First-principles data

At the r2SCAN level, SrPtCuIn5 (Imm2) shows a colour CIELAB (L*) of 86, a colour CIELAB (a*) of 0.00, a colour CIELAB (b*) of 4 and a colour CIELAB (C*) of 4.
At the r2SCAN level, Sc$_{6}$CSb$_{2}$ (#225) shows a colour CIELAB (L*) of 64, a colour CIELAB (a*) of 5, a colour CIELAB (b*) of -5 and a colour CIELAB (C*) of 7.
According to r2SCAN, La$_{2}$Rh$_{2}$H$_{5}$ (#74) has a colour CIELAB (L*) of 62, a colour CIELAB (a*) of 4, a colour CIELAB (b*) of 0.00 and a colour CIELAB (C*) of 4.
According to r2SCAN, MgPd14Sn (P4/mmm) has a colour CIELAB (L*) of 84, a colour CIELAB (a*) of 1, a colour CIELAB (b*) of 4 and a colour CIELAB (C*) of 4.
At the r2SCAN level, bcc copper shows a colour CIELAB (L*) of 87, a colour CIELAB (a*) of 1, a colour CIELAB (b*) of 6 and a colour CIELAB (C*) of 6.
According to r2SCAN, Ca4YAg5 (P4/mmm) has a colour CIELAB (L*) of 81, a colour CIELAB (a*) of 0.00, a colour CIELAB (b*) of 12 and a colour CIELAB (C*) of 12.
According to r2SCAN, ordered YTe0.25Se0.25S0.5 (P2/m) has a colour CIELAB (L*) of 75, a colour CIELAB (a*) of -2, a colour CIELAB (b*) of 25 and a colour CIELAB (C*) of 25.
At the r2SCAN level, Sc$_{4}$Pd$_{2}$Ag (#166) shows a colour CIELAB (L*) of 72, a colour CIELAB (a*) of 3, a colour CIELAB (b*) of 17 and a colour CIELAB (C*) of 17.
According to r2SCAN, MgRh2P (Pnma) has a colour CIELAB (L*) of 74, a colour CIELAB (a*) of 0.00, a colour CIELAB (b*) of 8 and a colour CIELAB (C*) of 8.
According to r2SCAN, CaCu$_{2}$P$_{2}$ (#129) has a colour CIELAB (L*) of 63, a colour CIELAB (a*) of 3, a colour CIELAB (b*) of -6 and a colour CIELAB (C*) of 7.
At the r2SCAN+rVV10 level, Sn5GeSb4 (I4/mmm) shows a colour CIELAB (L*) of 94, a colour CIELAB (a*) of 0.00, a colour CIELAB (b*) of 0.00 and a colour CIELAB (C*) of 0.00.
According to r2SCAN, TiWMnFe (F-43m) has a colour CIELAB (L*) of 83, a colour CIELAB (a*) of -2, a colour CIELAB (b*) of 4 and a colour CIELAB (C*) of 5.
According to r2SCAN+rVV10, Na4LiBi5 (P4/mmm) has a colour CIELAB (L*) of 88, a colour CIELAB (a*) of 0.00, a colour CIELAB (b*) of -1 and a colour CIELAB (C*) of 1.
According to r2SCAN, Ta$_{4}$Nb$_{3}$Au$_{2}$ (#12) has a colour CIELAB (L*) of 81, a colour CIELAB (a*) of 1, a colour CIELAB (b*) of 4 and a colour CIELAB (C*) of 4.
According to r2SCAN, Sc$_{3}$TiGa$_{12}$ (#123) has a colour CIELAB (L*) of 85, a colour CIELAB (a*) of -2, a colour CIELAB (b*) of 1 and a colour CIELAB (C*) of 2.
According to r2SCAN, SmCuSn (#186) has a colour CIELAB (L*) of 78, a colour CIELAB (a*) of 0.00, a colour CIELAB (b*) of 8 and a colour CIELAB (C*) of 8.
At the r2SCAN level, MoNi$_{9}$Ga$_{2}$ (#123) shows a colour CIELAB (L*) of 85, a colour CIELAB (a*) of 1, a colour CIELAB (b*) of 2 and a colour CIELAB (C*) of 2.
At the r2SCAN level, Zr$_{10}$GeSb$_{6}$ (#162) shows a colour CIELAB (L*) of 75, a colour CIELAB (a*) of 2, a colour CIELAB (b*) of 5 and a colour CIELAB (C*) of 5.
According to r2SCAN, Hf$_{8}$C$_{4}$N (#166) has a colour CIELAB (L*) of 74, a colour CIELAB (a*) of -4, a colour CIELAB (b*) of 9 and a colour CIELAB (C*) of 10.
At the r2SCAN level, Ti$_{4}$InSbN$_{2}$ (#187) shows a colour CIELAB (L*) of 78, a colour CIELAB (a*) of -1, a colour CIELAB (b*) of 2 and a colour CIELAB (C*) of 2.
At the r2SCAN level, Ti$_{4}$ON (#109) shows a colour CIELAB (L*) of 78, a colour CIELAB (a*) of -1, a colour CIELAB (b*) of 3 and a colour CIELAB (C*) of 3.
According to r2SCAN, Mg$_{2}$Ag$_{5}$Sn$_{2}$ (#38) has a colour CIELAB (L*) of 87, a colour CIELAB (a*) of 0.00, a colour CIELAB (b*) of -2 and a colour CIELAB (C*) of 2.
According to r2SCAN+rVV10, TlHfH2Cl8 (C2/m) has a colour CIELAB (L*) of 38, a colour CIELAB (a*) of -2, a colour CIELAB (b*) of -2 and a colour CIELAB (C*) of 3.
According to r2SCAN, Hf2SnP (P63/mmc) has a colour CIELAB (L*) of 76, a colour CIELAB (a*) of 1, a colour CIELAB (b*) of 1 and a colour CIELAB (C*) of 1.
At the r2SCAN level, Mg$_{4}$PdCu$_{3}$ (#123) shows a colour CIELAB (L*) of 88, a colour CIELAB (a*) of -1, a colour CIELAB (b*) of 1 and a colour CIELAB (C*) of 1.
At the r2SCAN level, Mg$_{2}$Pd$_{5}$Cu (#55) shows a colour CIELAB (L*) of 80, a colour CIELAB (a*) of 2, a colour CIELAB (b*) of 1 and a colour CIELAB (C*) of 2.
According to r2SCAN, DyCuAl (#189) has a colour CIELAB (L*) of 78, a colour CIELAB (a*) of 0.00, a colour CIELAB (b*) of 0.00 and a colour CIELAB (C*) of 0.00.
According to r2SCAN, Ni4ZnSb (C2/m) has a colour CIELAB (L*) of 76, a colour CIELAB (a*) of 2, a colour CIELAB (b*) of 11 and a colour CIELAB (C*) of 11.
According to r2SCAN, Hf5Ru6Al (Immm) has a colour CIELAB (L*) of 75, a colour CIELAB (a*) of 2, a colour CIELAB (b*) of 4 and a colour CIELAB (C*) of 4.
At the r2SCAN level, ZrPt$_{4}$ (#74) shows a colour CIELAB (L*) of 81, a colour CIELAB (a*) of 0.00, a colour CIELAB (b*) of 2 and a colour CIELAB (C*) of 2.
At the r2SCAN level, TiTe (I41md) shows a colour CIELAB (L*) of 72, a colour CIELAB (a*) of -2, a colour CIELAB (b*) of -5 and a colour CIELAB (C*) of 5.
At the r2SCAN level, NbV$_{5}$W$_{6}$ (#71) shows a colour CIELAB (L*) of 80, a colour CIELAB (a*) of 0.00, a colour CIELAB (b*) of 1 and a colour CIELAB (C*) of 1.